DFT results

Within PBEsol + Boltzmann transport with a constant mean free path, Li2Sn5 (P4/mbm, tetragonal) (r2SCAN lattice parameters and atomic positions) (remark: the same calculation in r2SCAN missed its lab check; a component's sign depends on the scattering that is assumed) is found to have an ordinary low-field Hall coefficient R_H for B ∥ a at 295 K (negative for electrons) of 0.035 ×10⁻¹⁰ m³/C, an ordinary Hall coefficient R_0 in the low-field limit (T = 295 K, H ∥ c, negative for electrons) of 0.479 ×10⁻¹⁰ m³/C and a directional mean of the ordinary Hall coefficient for ω_cτ ≪ 1 at 295 K (R_H < 0 for electrons) of 0.183 ×10⁻¹⁰ m³/C.